Computed values

[DFT-LDA] LiMgN (Pnma), neutral Li-on-Mg antisite, 24-atom cell, from the pure elements (remark: doubtful: it includes the strain energy of another functional's geometry): formation energy E_f = 2.0 eV
[PBEsol+D3] As2Te3 (C2/m), sheet, 1 layer: electron affinity (EA) = 4.1 eV
[DFT (PBEsol)] α-quartz germanium dioxide (P3221, trigonal): highest Γ-point phonon frequency of the simulation cell = 902.8 cm^-1
[MEAM (force field)] MnNi4 (I4/mmm, tetragonal): frequency of the lowest Γ-point optical mode (negative values denote imaginary frequencies) = 124.6 cm^-1
[PET-OMat-S (machine-learned potential)] Ti5Te4 (I4/m, tetragonal), neutral titanium self-interstitial (Ti_{i}), supercell size: 27 atoms, chemical potential limit: Te-rich: formation energy E_f = 2.8 eV
[DFT-LDA] PdAuSn8 (C222): formation energy per atom = -0.2 eV/atom
[PET-OMat-S (machine-learned potential)] Fe3Ru (Pm-3m): bulk modulus K = 116 GPa
[RPBE] FeNiB2(100) surface (Pmn21, orthorhombic), thickness t = 9.2 Å (remark: doubtful: it includes the strain energy of another functional's geometry): surface energy σ = 2.9 J m-2
[DFT-LDA] SbAs (antimony arsenide), (11-20) slab, ≈10 Å thick, Sb → Sn substitution at the outermost Sb sites: average nearest-neighbour interatomic distance = 2.725 Å, thickness between the outermost atoms = 7.889 Å, distance from a substituted site to the nearest host atom in the film = 2.745 Å
[DFT (PBEsol)] Sr3CrN3(0001) surface (P63/m, hexagonal), thickness t = 10.4 Å: ionization potential = 2.5 eV
[r2SCAN meta-GGA] ThPdSn(110) surface (F-43m, cubic), thickness t = 14.2 Å: electron affinity (EA) = 3.4 eV
[r2SCAN meta-GGA] Hf2Ti6C5 (R-3m, rhombohedral): formation energy per atom = -0.9 eV/atom
[DFT-LDA] Mn3ZnF8 (P2/m, monoclinic): formation energy per atom = -2.5 eV/atom
[HSE06@PBE] Ga6Te5Se, sheet (remark: doubtful): ionization potential = 5.7 eV
[rVV10] Cr (chromium), (111) slab, ≈11 Å thick, Cr → Mn substitution at the outermost Cr sites: work function = 4.6 eV
[DFT (PBEsol)] Zn2InGaAl2O8 (C2/m): mean In–neighbor distance (6 nearest neighbors) = 2.123 Å, mean Ga–neighbor distance (6 nearest neighbors) = 2.002 Å